Computed values

CoPt6In [P4/mmm, tetragonal] was studied in PBEsol+SOC (remark: not the ground state), where its total magnetic moment per atom equals 0.4 μ_B/atom.
Within DFT (PBEsol), HfCoPdIn [P4/nmm, tetragonal] (remark: doubtful) is found to have a total magnetic moment per atom of 0.2 μ_B/atom.
Co2Ni3 [Immm] was studied in r2SCAN meta-GGA (remark: doubtful), where its total magnetic moment per atom equals 1.2 μ_B/atom.
Within DFT (PBEsol), NbCo2 [P6_3/mmc, hexagonal] (uniaxial strain ε = -1% along [0001]) is found to have a total magnetic moment per atom of 0.3 μ_B/atom.
FeCo8 [I4/mmm, tetragonal] (uniaxial strain ε = +0.8% along [100]) was studied in DFT (PBEsol), where its total magnetic moment per atom equals 1.7 μ_B/atom.
RuGe3O8 [Immm, orthorhombic] was studied in r2SCAN meta-GGA, where its total magnetic moment per atom equals 0.2 μ_B/atom.
Within HSE12s, MnRu2Ga [R-3m] (+0.75% biaxial strain in the (10-10) plane) is found to have a total magnetic moment per atom of 0.0 μ_B/atom.
Within HSE06 hybrid DFT, K3NiO2 [P4_2/mnm, tetragonal] (-3% (110) biaxial strain, out-of-plane dimension fixed) is found to have a total magnetic moment per atom of 0.2 μ_B/atom.
Within DFT (PBEsol), Co21NiPt2 [Immm, orthorhombic] (under an applied pressure of 1.5 GPa) is found to have a total magnetic moment per atom of 1.5 μ_B/atom.
ScNbMnFe [P4_2/mmc, tetragonal] was studied in r2SCAN meta-GGA, where its total magnetic moment per atom equals 0.8 μ_B/atom.
Within r2SCAN meta-GGA, Mn2CoAuSb2 [P-4m2, tetragonal] is found to have a total magnetic moment per atom of 1.4 μ_B/atom.
Within DFT-LDA, Fe7RhNi2 [P3m1] (remark: doubtful) is found to have a total magnetic moment per atom of 0.4 μ_B/atom.
Within r2SCAN-L, ZrMn2Zn3 [P4/mmm, tetragonal] is found to have a total magnetic moment per atom of 0.0 μ_B/atom.
SrVSb2 [R-3m, rhombohedral] was studied in r2SCAN+SOC, where its total magnetic moment per atom equals 0.4 μ_B/atom.
Within MS1, Co3Pt2PdNi2 [Pmmm, orthorhombic] (uniaxial strain ε = +2.4% along [001]) is found to have a total magnetic moment per atom of 1.1 μ_B/atom.
Pd2MnGa [Fm-3m, cubic] (under an applied pressure of 20 GPa) was studied in DFT (PBEsol), where its total magnetic moment per atom equals 1.0 μ_B/atom.
Fe5Sn [P-3m1, trigonal] was studied in WC, where its total magnetic moment per atom equals 1.8 μ_B/atom.
Ni3Pd3AgBi [Amm2] (spins ferromagnetic) was studied in DFT (PBEsol), where its total magnetic moment per atom equals 0.1 μ_B/atom.
Mn2SnPb3 [Fmm2] (+1.2% biaxial strain in the (001) plane) was studied in rev-vdW-DF2, where its total magnetic moment per atom equals 0.9 μ_B/atom.
Within DFT (PBEsol), Mn4Pd4Ni [I4/mmm, tetragonal] is found to have a total magnetic moment per atom of 1.8 μ_B/atom.
Within DFT (PBEsol), Mn4SiC2As [P-6m2, hexagonal] (remark: not the ground state) is found to have a total magnetic moment per atom of 0.8 μ_B/atom.
Within rMS-RPBEl, VAu6Zn [P4/mmm, tetragonal] is found to have a total magnetic moment per atom of 0.0 μ_B/atom.
Within DFT (PBEsol), La2Mn3ZnSn4 [P-4m2, tetragonal] (at the lattice parameters of La2Mn3ZnGe4) is found to have a total magnetic moment per atom of 0.7 μ_B/atom.
Within PBEsol+SOC, Y2Ni3MnGe4 [P-4m2] is found to have a total magnetic moment per atom of 0.2 μ_B/atom.
Hf3NiCo2 [P-3m1, trigonal] was studied in r2SCAN meta-GGA, where its total magnetic moment per atom equals 0.2 μ_B/atom.
InMnGaF6 [P312, trigonal] was studied in DFT (PBEsol), where its total magnetic moment per atom equals 0.6 μ_B/atom.
Within optB86b-vdW+SOC, Ti2PtAl3 [P6_3/mmc, hexagonal] is found to have a total magnetic moment per atom of 0.1 μ_B/atom.
Cs2LiFeCl6 [Fm-3m, cubic] was studied in HSE06 hybrid DFT (remark: not the ground state), where its total magnetic moment per atom equals 0.5 μ_B/atom.
Li2MnGeSe4 [I-42m, tetragonal] (parallel (FM) spin order) was studied in r2SCAN meta-GGA, where its total magnetic moment per atom equals 0.6 μ_B/atom.
Within DD-r2SCANH, hexagonal Gd2O3 [P-3m1, trigonal] is found to have a total magnetic moment per atom of 2.8 μ_B/atom.
FePt3Ni8 [P2/m, monoclinic] was studied in DFT (PBEsol), where its total magnetic moment per atom equals 0.7 μ_B/atom.
Within r2SCAN+SOC, Li2BaCrO4 [I-42m, tetragonal] is found to have a total magnetic moment per atom of 0.2 μ_B/atom.